Computed values

crystal	symmetry	functional	remark	energy relative to the composition-weighted average of ZnHfO3 and ZnSnO3 in their Pnma forms [meV atom⁻¹]
Zn4HfSn3O12	P-1	MACE-MPA-0 (machine-learned potential)	doubtful: the cell and its end members may not have kept one structure	0.033